First-principles data

- Ru3Rh (Pm-3m): RPA@r2SCAN energy of mixing from Rh and Ru in the Fm-3m structure -10.16 meV/atom